## cesium oxide (Cs₂O) (R3̄m, No. 166), (112̄0) facet, 8.5-Å-thick slab
PBE+D3(BJ) results
E_vac − E_CBM: 1.4 eV
experiment: Cs2O (R-3m): electron affinity 0.6 eV (n-type)

## Ga1 O3 Sc1 (C2/m, No. 12), (100) facet, 6.3-Å-thick slab
PBEsol results
E_vac − E_CBM: 3.0 eV

## Bi2O2Se (I4/mmm), (101) surface, 3.7 Å film
HSE06@PBE results
E_vac − E_CBM: 3.3 eV

## cubic strontium fluoride, (110) facet, 12.2-Å-thick slab
PBEsol results
E_vac − E_CBM: 0.9 eV

## BiP (R3m), (11-20) surface, 12.2 Å film
PBEsol results
E_vac − E_CBM: 4.4 eV

## Ba2AgSb (Fm-3m), (110) surface, 11.8 Å film
HSE06@PBE results
E_vac − E_CBM: 2.5 eV

## zinc blende aluminum nitride, (110) facet, 10.8-Å-thick slab
PBE results
E_vac − E_CBM: 2.9 eV
experiment: AlN (phase not stated): electron affinity 1.9 eV (clean surface, approximate)

## α-gallium oxide (R3̄c, No. 167), (0001) facet, 6.8-Å-thick slab
PBEsol+D3(BJ) results
E_vac − E_CBM: 4.5 eV
experiment: Ga2O3 (C2/m): electron affinity 4 eV